Simulation summary

The recoil ejection of Pt from the surface of pristine Pt(111) (kick 25° from the outward normal at a random open azimuth to the Pt atom, which has 9 Pt-Pt bonds to the surface and is outermost, 0.80 nm² cell at 0 K) was studied in r²SCAN molecular dynamics (remark: not checked against measurements; r2SCAN probably overstates the slab's magnetism), where its outward kinetic energy of the emitted platinum atom far from the surface, estimated for a recoil of 10.52 eV equals 0.40 eV and its outward kinetic energy of the emitted platinum atom far from the surface, estimated for a recoil of 11.23 eV equals 1.15 eV.